Computed values

According to HISS, potassium at the lanthanum position (K(La)) (7-fold site) in La4Ni3Pb4 in R3 (1-in-12 replacement) has a mean density of states in a window of roughly ±0.4 eV centred on EF of 0.436 states/eV per atom.
At the DFT-r2SCAN level, a neutral Ge vacancy in IrGe2 in Fm-3m (24-atom cell) shows a mean density of states in a window of roughly ±0.4 eV centred on EF of 0.473 states/eV per atom.